Simulation summary

G0W0@ωB97X-D3(BJ)//ωB97X-D3(BJ) gives gaseous InCl(OtBu) (name: (tert-butoxo)chloroindium) (remark: not checked against measurements) an E_B of occupied level 7 (numbered from the HOMO, degenerate levels grouped) of 12.6 eV, an E_B of occupied level 8 (numbered from the HOMO, degenerate levels grouped) of 12.7 eV, an E_B of occupied level 9 (numbered from the HOMO, degenerate levels grouped) of 13.4 eV, an E_B of occupied level 10 (numbered from the HOMO, degenerate levels grouped) of 13.8 eV, an E_B of occupied level 11 (numbered from the HOMO, degenerate levels grouped) of 14.3 eV and an E_B of occupied level 12 (numbered from the HOMO, degenerate levels grouped) of 15.6 eV. LAK ΔSCF on r2SCAN geometries gives a Ga atom (with a share of the trapped electrons; neighbours O at 1.85, 1.90 and 1.95 Å; nearest metal Ga at 2.39 Å; 1.49 Å from the defect) at an O vacancy (charge 0; the missing O was bonded to 3 Ga; nearest metals Ga at 1.5 Å, Ga at 1.6 Å, Ga at 2.8 Å, Ga at 3.1 Å and Ga at 3.7 Å) in a-Ga-Zn-O (cation ratio Ga:Zn = 5:1) (remark: not checked against measurements; a learned potential made the glass) a Ga 2p core-level shift (CLS) from the mean Ga binding energy in the pristine film of -0.25 eV.